Simulation summary

* hexagonal Hf₅Sn₃C (P6₃/mcm): r²SCAN density 11.96 g/cm³, energy above competing phases -2 meV/atom, cohesive energy 6.08 eV/atom, states at Fermi level 0.56 per eV per atom
* Cd2Sn2As3N (C2): r²SCAN density 5.95 g/cm³, energy above competing phases 108 meV/atom, cohesive energy 2.81 eV/atom, states at Fermi level 0.00 per eV per atom
* NiRh4Ge2 (R-3m): r²SCAN density 10.34 g/cm³, energy above competing phases 5 meV/atom, cohesive energy 5.28 eV/atom, states at Fermi level 0.47 per eV per atom
* hexagonal Lu₅NiPb₃ (P6₃/mcm): r²SCAN+rVV10 density 11.68 g/cm³, energy above competing phases 13 meV/atom, cohesive energy 4.70 eV/atom, states at Fermi level 0.65 per eV per atom
* Ag24OsP7Te32 (P1): r²SCAN+rVV10 density 6.37 g/cm³, cohesive energy 2.91 eV/atom
* monoclinic Sc₂FeSi₂ (C2/m): r²SCAN+rVV10 density 4.10 g/cm³, energy above competing phases -6 meV/atom, cohesive energy 5.33 eV/atom, states at Fermi level 0.39 per eV per atom
* tetragonal V₃Te₂ (I4/mmm): r²SCAN+rVV10 density 6.83 g/cm³, energy above competing phases 247 meV/atom, cohesive energy 4.22 eV/atom, states at Fermi level 0.42 per eV per atom
* rhombohedral AgBiTe₂ (R-3m): r²SCAN density 8.01 g/cm³, energy above competing phases 26 meV/atom, cohesive energy 2.61 eV/atom; vs experiment: AgBiTe2 (room-temperature phase, hexagonal): density = 8.3 g/cm³ (298 K, not thermodynamically stable, X-ray)
* monoclinic Nb₁₅VN₂₀ (Cm): DFT-LDA density 7.41 g/cm³, energy above competing phases 47 meV/atom, states at Fermi level 0.23 per eV per atom
* AlSb2Te2Br4 (P-1): r²SCAN+rVV10 density 4.66 g/cm³, energy above competing phases 1 meV/atom, cohesive energy 2.97 eV/atom
* ErOF (R-3m): r²SCAN density 8.88 g/cm³, energy above competing phases -22 meV/atom; vs experiment: ErOF (phase not stated): density = 8.65 g/cm³
* Ag2In2GeSe6 (Cc): r²SCAN+rVV10 density 5.73 g/cm³, energy above competing phases 7 meV/atom, cohesive energy 3.34 eV/atom
* tetragonal Ca₂AgInTe₄ (I-42m): r²SCAN+rVV10 density 4.38 g/cm³, energy above competing phases 209 meV/atom, cohesive energy 3.43 eV/atom
* monoclinic AgSb₂ (C2/c): r²SCAN density 6.98 g/cm³, energy above competing phases 61 meV/atom, cohesive energy 2.59 eV/atom, states at Fermi level 0.31 per eV per atom
* V2As4O15 (P21): r²SCAN density 3.59 g/cm³, energy above competing phases 59 meV/atom, cohesive energy 4.61 eV/atom
* Mg16Sn15RuO48 (R3): r²SCANh density 5.66 g/cm³, energy above competing phases 17 meV/atom
* Na2MgSnTe4 (C2): r²SCAN+rVV10 density 4.44 g/cm³, energy above competing phases 24 meV/atom, cohesive energy 2.95 eV/atom
* LaMn6Ge6 (Cmmm): r²SCAN density 6.95 g/cm³, energy above competing phases 102 meV/atom, cohesive energy 3.83 eV/atom, states at Fermi level 0.35 per eV per atom
* sapphire (Al₂O₃): rev-vdW-DF2 density 3.91 g/cm³, energy above competing phases -295 meV/atom; vs experiment: density = 3.99 g/cm³ (hexagonal, 298 K)
* triclinic Ag₁₆Hg₇PdGe₈O₃₂ (P1): r²SCAN density 7.65 g/cm³, energy above competing phases 72 meV/atom, cohesive energy 3.52 eV/atom
* cubic Zn₃BeSe₄ (P-43m): r²SCAN+rVV10 density 5.14 g/cm³, energy above competing phases 15 meV/atom, cohesive energy 3.30 eV/atom
* orthorhombic Y₁₂Pd₅In (Immm): r²SCAN density 5.97 g/cm³, energy above competing phases 4 meV/atom, cohesive energy 4.63 eV/atom, states at Fermi level 0.79 per eV per atom
* tetragonal Ba₂HfTiO₆ (P4mm): r²SCAN density 7.19 g/cm³, energy above competing phases 2 meV/atom, cohesive energy 6.75 eV/atom
* Sc7In8TiSe16 (C2/m): HSEsol density 5.40 g/cm³, energy above competing phases 53 meV/atom
* As3TeSe2 (P-3m1): r²SCAN+D4 density 5.80 g/cm³, energy above competing phases 35 meV/atom, states at Fermi level 0.02 per eV per atom
* orthorhombic CaPdCu (Imma): r²SCAN density 6.57 g/cm³, energy above competing phases -3 meV/atom, cohesive energy 3.85 eV/atom, states at Fermi level 0.29 per eV per atom
* monoclinic As₂TeSe₂ (P2₁/c): r²SCAN+rVV10 density 5.23 g/cm³, energy above competing phases -2 meV/atom, cohesive energy 2.90 eV/atom
* stannite CuZn₂InSe₄: r²SCAN+rVV10 density 5.56 g/cm³, energy above competing phases 5 meV/atom, cohesive energy 3.28 eV/atom
* monoclinic K₂In₂Te₃ (C2/m): r²SCAN+rVV10 density 4.40 g/cm³, energy above competing phases -21 meV/atom, cohesive energy 2.97 eV/atom
* NiIn18Mo2O36 (P1): r²SCAN density 6.90 g/cm³, energy above competing phases 78 meV/atom, cohesive energy 4.56 eV/atom
* orthorhombic HoTcAl (Imma): r²SCAN density 8.68 g/cm³, energy above competing phases -3 meV/atom, states at Fermi level 0.63 per eV per atom
* tetragonal spinel ZnMn₂O₄: r²SCAN+U density 5.24 g/cm³, energy above competing phases -14 meV/atom; vs experiment: density = 5.2 g/cm³ (hetaerolite)